{"formula": "cubic strontium hafnate", "case": "at p = 8 GPa", "xc": "rSCAN", "volume [Å³/atom]": 13.2}